{"formula": "rock-salt ScN", "sg": "Fm-3m", "xc": "r2SCAN", "temperature coefficient of the conduction band edge at 300 K (fixed lattice) [meV/K]": 0.11, "conduction band edge shift due to zero-point motion in a fixed cell [meV]": -3, "conduction band edge shift at 300 K (fixed lattice) [meV]": 13}
{"formula": "ordered Ga0.5Al0.5P", "sg": "R3m", "xc": "r2SCAN", "temperature coefficient of the conduction band edge at 300 K (fixed lattice) [meV/K]": -0.16, "conduction band edge shift due to zero-point motion in a fixed cell [meV]": -39, "conduction band edge shift at 300 K (fixed lattice) [meV]": -71}
{"formula": "CdAlAsSe", "sg": "R3m", "xc": "r2SCAN", "temperature coefficient of the conduction band edge at 300 K (fixed lattice) [meV/K]": -0.19, "conduction band edge shift due to zero-point motion in a fixed cell [meV]": -24, "conduction band edge shift at 300 K (fixed lattice) [meV]": -69}
{"formula": "HfGeTe4", "sg": "Cmc21", "xc": "r2SCAN", "temperature coefficient of the conduction band edge at 300 K (fixed lattice) [meV/K]": -0.13, "conduction band edge shift due to zero-point motion in a fixed cell [meV]": -15, "conduction band edge shift at 300 K (fixed lattice) [meV]": -44}
{"formula": "rhombohedral B4C", "xc": "r2SCAN", "VBM shift per unit temperature at 300 K excluding lattice expansion [meV/K]": 0.10, "zero-point shift ΔE_VBM without lattice expansion [meV]": 162, "VBM renormalization at 300 K without thermal expansion [meV]": 173}
{"formula": "chalcopyrite CdSiSb2", "xc": "r2SCAN", "temperature coefficient of the conduction band edge at 300 K (fixed lattice) [meV/K]": -0.12, "conduction band edge shift due to zero-point motion in a fixed cell [meV]": -12, "conduction band edge shift at 300 K (fixed lattice) [meV]": -40}
{"formula": "monoclinic Ba2TiO4", "xc": "r2SCAN", "VBM shift per unit temperature at 300 K excluding lattice expansion [meV/K]": 0.64, "zero-point shift ΔE_VBM without lattice expansion [meV]": 278, "VBM renormalization at 300 K without thermal expansion [meV]": 399}
{"formula": "melilite-type Pr2Be2GeO7", "xc": "r2SCAN", "temperature coefficient of the conduction band edge at 300 K (fixed lattice) [meV/K]": -0.37, "conduction band edge shift due to zero-point motion in a fixed cell [meV]": -234, "conduction band edge shift at 300 K (fixed lattice) [meV]": -290}
{"formula": "theta-Al2O3", "xc": "r2SCAN", "temperature coefficient of the conduction band edge at 300 K (fixed lattice) [meV/K]": -0.27, "conduction band edge shift due to zero-point motion in a fixed cell [meV]": -259, "conduction band edge shift at 300 K (fixed lattice) [meV]": -295}
{"formula": "NaCl-type SrO", "xc": "r2SCAN", "VBM shift per unit temperature at 300 K excluding lattice expansion [meV/K]": 0.33, "zero-point shift ΔE_VBM without lattice expansion [meV]": 230, "VBM renormalization at 300 K without thermal expansion [meV]": 277}
{"formula": "In7AlAs8", "sg": "F-43m", "xc": "r2SCAN", "VBM shift per unit temperature at 300 K excluding lattice expansion [meV/K]": 0.14, "zero-point shift ΔE_VBM without lattice expansion [meV]": 19, "VBM renormalization at 300 K without thermal expansion [meV]": 52}
{"formula": "chalcopyrite MgSnAs2", "xc": "r2SCAN", "VBM shift per unit temperature at 300 K excluding lattice expansion [meV/K]": 0.20, "zero-point shift ΔE_VBM without lattice expansion [meV]": 24, "VBM renormalization at 300 K without thermal expansion [meV]": 70}